First-principles data

We ran r2SCAN meta-GGA on KBaAl4Si4 (P4/mmm) and found that its bulk modulus is 37 GPa.
We ran HSE06 hybrid DFT on Ba2InS3Br (Amm2) and found that its calculated least direct gap is 3.12 eV.
We ran DD-r2SCANH with spin-orbit coupling on Mg4CdTe5 (I-4) and found that its calculated band gap is 3.41 eV.
When rhombohedral Ba2BiNbO6 (R-3, No. 148) is calculated with r2SCAN meta-GGA (remark: the crystal is unstable), the energy to give off O2 is 3.73 eV per molecule.